Within PBE, SnGe<sub>2</sub>Se<sub>3</sub> (space group C2/m) (+1.5% isotropic strain within the (010) plane) is found to have a volume per atom of 25 Å³/atom.

Within HSEsol, NbScCa<sub>2</sub>O<sub>6</sub> (space group P4/mmm) (at 1.5 gigapascals) is found to have a calculated minimum direct band gap of 2.689 eV.

Within HSE06@PBE, Pb<sub>2</sub>GeSiO<sub>8</sub> (space group C2/m) (remark: doubtful: the step to a band edge, which was taken from another method's bands, may not hold here) is found to have a calculated minimum direct band gap of 0.320 eV.

Within rev-vdW-DF2, rock-salt GeS is found to have a relative energy E<sub>rel</sub> (reference: Cmcm structure) of 5.76 meV atom⁻¹.

open-framework Si (Si24) (space group Cmcm) (+3% biaxial strain in the (100) plane) was studied in r2SCAN+rVV10, where its CBM effective mass equals 0.28 m0. In experiments on unstrained Si (phase not stated), the electron mass is 0.19 m_e (lowest value of the anisotropic mass).

IrGdSi<sub>3</sub> (space group I4mm) was studied in PBEsol, where its net spin moment equals 1.4 Bohr magnetons per atom.

Within PBE+D3(BJ), SnZnO<sub>2</sub> (space group I4mm) is found to have a formation energy from the elements of -1.3 eV per atom.

Pb2Cd2SnS5 (space group R3m) was studied in PET-OMAD-S (machine-learned potential), where its elastic constant C<sub>44</sub> equals 36.14 GPa, its ν (Hill average) equals 0.321, its aggregate compressional wave velocity V<sub>P</sub> equals 3.792 km s⁻¹, its S-wave velocity of the polycrystalline material equals 1.948 km s⁻¹ and its Debye temperature derived from elastic moduli equals 229.3 K.